DFT results

r²SCAN predicts that monoclinic CdZn3S3Te (Cm) (uniaxially strained by -1.5% along [100]) has an energy relative to the unstrained cell of 1.134 meV/atom and a uniaxial stress, positive in tension of -1.042 GPa. vdW-DF2 predicts that 3R-WSe2 (R3m) (+1% biaxial strain in the (0001) plane) has an energy relative to the unstrained cell of 2.477 meV/atom and a mean in-plane stress, positive in tension of 1.697 GPa. PET-OMat-S (machine-learned potential) predicts that inverse perovskite Ti3InN (biaxial ε∥ = +1%, (001) plane) has an energy relative to the unstrained cell of 1.181 meV/atom and a mean in-plane stress, positive in tension of 1.301 GPa. PET-MAD-S 1.6 (machine-learned potential) predicts that orthorhombic Sc4As3S (Cmmm) (biaxial ε∥ = +2%, (001) plane) has an energy relative to the unstrained cell of 8.509 meV/atom and a mean in-plane stress, positive in tension of 3.287 GPa. PET-MAD-S 1.6 (machine-learned potential) gives monoclinic Mg2CdSc6In3 (C2/m) (biaxial ε∥ = +2.4%, (100) plane) an energy relative to the unstrained cell of 6.186 meV/atom and a mean in-plane stress, positive in tension of 1.449 GPa. LDA predicts that rhombohedral MgZnSSe (R3m) (biaxial ε∥ = -2.4%, (10-10) plane) has an energy relative to the unstrained cell of 7.611 meV/atom and a mean in-plane stress, positive in tension of -2.281 GPa. GGA-PBEsol gives zincblende HgTe (uniaxially strained by +2% along [111]) an energy relative to the unstrained cell of 2.234 meV/atom and a uniaxial stress, positive in tension of 1.075 GPa. MS1 gives rhombohedral MgCN2 (R-3m) (uniaxially strained by -2% along [11-20]) an energy relative to the unstrained cell of 2.180 meV/atom and a uniaxial stress, positive in tension of -2.790 GPa. r²SCAN gives alpha-GeTe (R3m) (+1% uniaxial strain along [1-100]) an energy relative to the unstrained cell of 0.557 meV/atom and a uniaxial stress, positive in tension of 0.629 GPa. PET-OMAD-S (machine-learned potential) gives GeSiC2 (P-4m2) (+2.4% biaxial strain in the (001) plane, other dimensions held) an energy relative to the unstrained cell of 17.60 meV/atom and a mean in-plane stress, positive in tension of 10.09 GPa. GGA-PBEsol gives tetragonal B2NP (I-42d) (-3.6% (001) biaxial strain, out-of-plane dimension fixed) an energy relative to the unstrained cell of 45.53 meV/atom and a mean in-plane stress, positive in tension of -25.51 GPa. PET-OMAD-S (machine-learned potential) predicts that hexagonal Ti4ZnInO2 (P-6m2) (+2.4% (10-10) biaxial strain, out-of-plane dimension fixed) has an energy relative to the unstrained cell of 14.84 meV/atom and a mean in-plane stress, positive in tension of 6.824 GPa. r²SCAN predicts that trigonal GaAlBAs3 (P3m1) (+3% (0001) biaxial strain, out-of-plane dimension fixed) has an energy relative to the unstrained cell of 20.73 meV/atom and a mean in-plane stress, positive in tension of 5.243 GPa. GGA-PBEsol predicts that orthorhombic B4P3Sb (Amm2) (uniaxially strained by +0.75% along [100]) has an energy relative to the unstrained cell of 0.702 meV/atom and a uniaxial stress, positive in tension of 2.328 GPa. GGA-PBEsol gives monoclinic HgTl2PbBr4 (C2/m) (biaxial ε∥ = -1.5%, (010) plane) an energy relative to the unstrained cell of 1.134 meV/atom and a mean in-plane stress, positive in tension of -0.376 GPa. r²SCAN predicts that ScAl3N4 (P3m1) (+1% biaxial strain in the (0001) plane) has an energy relative to the unstrained cell of 2.436 meV/atom and a mean in-plane stress, positive in tension of 3.516 GPa. Stillinger-Weber (force field) predicts that rhombohedral Zn4S3Te (R3m) (uniaxially strained by -1.5% along [0001]) has an energy relative to the unstrained cell of 1.579 meV/atom and a uniaxial stress, positive in tension of -1.540 GPa. vdW-DF3-opt2 predicts that tetragonal Si4C3Ge (I-42m) (uniaxially strained by -0.5% along [110]) has an energy relative to the unstrained cell of 0.342 meV/atom and a uniaxial stress, positive in tension of -1.608 GPa. GGA-PBEsol gives tetragonal MgZnS2 (I-42d) (uniaxially strained by +3% along [110]) an energy relative to the unstrained cell of 3.578 meV/atom and a uniaxial stress, positive in tension of 1.821 GPa. r2SCAN+D3(BJ) gives rhombohedral LaZnPO (R-3m) (-4.5% [11-20] uniaxial strain, lateral dimensions fixed) an energy relative to the unstrained cell of 23.16 meV/atom and a uniaxial stress, positive in tension of -9.357 GPa. r2SCAN+rVV10 gives hexagonal La3CuSnSe7 (P6_3) (uniaxially strained by -3% along [11-20]) an energy relative to the unstrained cell of 5.008 meV/atom and a uniaxial stress, positive in tension of -1.868 GPa. r2SCAN+D4 predicts that orthorhombic CaIn2O4 (Cmcm) (biaxial ε∥ = +1%, (100) plane) has an energy relative to the unstrained cell of 2.584 meV/atom and a mean in-plane stress, positive in tension of 3.260 GPa. LDA predicts that gamma-InSe (R3m) (+3.38% shear strain between [1-100] and [11-20]) has an energy relative to the unstrained cell of 2.358 meV/atom and a shear stress of 0.794 GPa. r²SCAN predicts that monoclinic GeSiN2O (Cm) (+1.5% (001) biaxial strain, out-of-plane dimension fixed) has an energy relative to the unstrained cell of 5.035 meV/atom and a mean in-plane stress, positive in tension of 4.538 GPa.